amorphous InGaZnO4 of low density (5.53 g/cm³), O atom (neighbours Ga at 1.83 Å (which has 4 O), In at 2.13 Å (5 O), In at 2.13 Å (5 O)), defect-free, quenched sample 4, 1 eV broadening, energy scale calibrated to ZnO's measured peak | r²SCAN with half a core hole (remark: not checked against measurements; a learned potential made the glass) | peak cross-section of the O K-edge absorption (1st of 2 peaks) 1.11 Mb | peak cross-section of the O K-edge absorption (2nd of 2 peaks) 1.17 Mb